Computed values

[revTPSS] (110) zinc-blende CdTe surface (F4̄3m), 13.8-Å-thick slab (remark: doubtful: it includes the strain energy of another functional's geometry): surface energy per unit area = 0.20 J/m^2
[PBE] Hf5Te4 (I4/m), (001) surface, 3.8 Å film: surface energy per unit area = 1.06 J/m^2
[PET-OMAD-S (machine-learned potential)] (112̄0) Si₂CGe surface (R3m), 3.5-Å-thick slab: surface energy per unit area = 0.71 J/m^2
[WC] BaAg2SnS4 (I222), (001) surface, 12.5 Å film (remark: doubtful: it includes the strain energy of another functional's geometry): surface energy per unit area = 0.33 J/m^2
[PET-MAD-S 1.6 (machine-learned potential)] (010) Ga₈ZnPt surface (C222), 5.8-Å-thick slab: surface energy per unit area = 0.78 J/m^2
[PET-MAD-S 1.6 (machine-learned potential)] (101̄0) delta′-NbN surface (P6₃/mmc), 5.1-Å-thick slab: surface energy per unit area = 2.23 J/m^2
[PBE] (001) Sn₂Ni₃Cu surface (Immm), 6.4-Å-thick slab: surface energy per unit area = 0.79 J/m^2
[PET-OMat-S (machine-learned potential)] (001) rock-salt ScN surface (Fm3̄m), 13.4-Å-thick slab: surface energy per unit area = 1.16 J/m^2
[PET-MAD-S 1.6 (machine-learned potential)] (101̄0) Ti₃CN₂ surface (P3̄m1), 7.9-Å-thick slab: surface energy per unit area = 3.45 J/m^2
[rSCAN] (001) ordered CoGe₀.₅Si₀.₅ surface (P2₁), 9.0-Å-thick slab (remark: doubtful: it includes the strain energy of another functional's geometry): surface energy per unit area = 2.01 J/m^2
[PET-MAD-S 1.6 (machine-learned potential)] TiGeSi (P21/c), (010) surface, 4.9 Å film: surface energy per unit area = 1.77 J/m^2
[LDA] (111) beta-PbF₂ surface, 13.8-Å-thick slab (remark: doubtful: it includes the strain energy of another functional's geometry): surface energy per unit area = 0.34 J/m^2
[LAK] (100) GaKF₄ surface (I4̄m2), 11.2-Å-thick slab (remark: doubtful: it includes the strain energy of another functional's geometry): surface energy per unit area = 0.14 J/m^2
[SevenNet-l3i5 (machine-learned potential)] (010) GaAlSc₄N₆ surface (C2/m), 9.2-Å-thick slab: surface energy per unit area = 2.08 J/m^2
[rev-vdW-DF2] (100) HgAg₂SiTe₄ surface (I4̄2m), 6.3-Å-thick slab (remark: doubtful: it includes the strain energy of another functional's geometry): surface energy per unit area = 0.43 J/m^2
[r2SCAN] (110) Cu₂AgPt surface (Pmm2), 6.6-Å-thick slab: surface energy per unit area = 1.29 J/m^2
[PBEsol] (112̄0) PtK₂Si₂ surface (P3̄m1), 11.5-Å-thick slab (remark: doubtful: it includes the strain energy of another functional's geometry): surface energy per unit area = 0.20 J/m^2
[TPSS] (001) NaSbO₂ surface (C2/c), 8.7-Å-thick slab (remark: doubtful: it includes the strain energy of another functional's geometry): surface energy per unit area = 0.38 J/m^2
[vdW-DF-cx] (010) CuAgS surface (Cmcm), 6.7-Å-thick slab (remark: doubtful: it includes the strain energy of another functional's geometry): surface energy per unit area = 0.64 J/m^2
[PBE] (110) NbP surface (I4₁md), 4.7-Å-thick slab: surface energy per unit area = 1.99 J/m^2
[PBE] (100) ordered W₀.₅Mo₀.₅ surface (Cmmm), 6.3-Å-thick slab (remark: doubtful: it includes the strain energy of another functional's geometry): surface energy per unit area = 3.64 J/m^2
[PET-OMat-S (machine-learned potential)] (010) Sn₂CuPd surface (Pnnm), 7.0-Å-thick slab: surface energy per unit area = 0.70 J/m^2
[PET-OMat-S (machine-learned potential)] (110) Sn₄Cu surface (Ccce), 5.6-Å-thick slab: surface energy per unit area = 0.35 J/m^2
[PBEsol] (112̄0) GaBAsSb surface (R3m), 3.8-Å-thick slab: surface energy per unit area = 0.67 J/m^2